Simulation summary

When the Ta_{Hf}-Ba_{Hf} complex in m-HfO2 (charge 0, spin 1/2, about C1 symmetry, nucleus: O with 2 Hf at 2.00 to 2.06 Å, 1 O at 2.04 Å and 1 Ba at 2.45 Å, 2.04 Å from the atom with the most spin) is calculated with r2SCAN on HSE06 geometries (remark: this charge is never the stable one; in a test radical the isotropic part was over 25% off the all-electron value), the isotropic ¹⁷O hyperfine coupling a is -84.5 MHz and the axial ¹⁷O hyperfine coupling b (A∥ = a + 2b) is -71.0 MHz.

We ran r2SCAN on HSE06 geometries on the Zn_{Al}-C_{O} complex in corundum (Al2O3) (charge -1, spin 1, about C1 symmetry, nucleus: O with 3 Al at 1.81 to 1.97 Å and 1 Zn at 2.16 Å, 2.64 Å from the atom with the most spin) (remark: in a test radical the isotropic part was over 25% off the all-electron value) and found that its isotropic ¹⁷O hyperfine coupling a is -22.4 MHz and its axial ¹⁷O hyperfine coupling b (A∥ = a + 2b) is -6.27 MHz.